| Formula | Method | Density of states within about 0.4 eV of the Fermi level [states/eV per atom] |
|---|---|---|
| Ta2AlC MAX phase | SCAN | 0.301 |